First-principles data

r2SCAN+rVV10 gives a 2-atom Zn cluster on TiN(111) capped by 1 ML O occupying the N sites of the following layer (unreacted with the surface) (remark: this method missed its lab check; an idealized termination) an energy of the heaped or upright form relative to the flat-lying form of 0.29 eV.
GGA-PBEsol gives Re_3 on clean β-Si3N4(0001) (unreacted with the surface) (remark: the same calculation in r2SCAN+rVV10 missed its lab check; the surface is metastable, as it has a lower form) an energy of the heaped or upright form relative to the flat-lying form of 1.68 eV.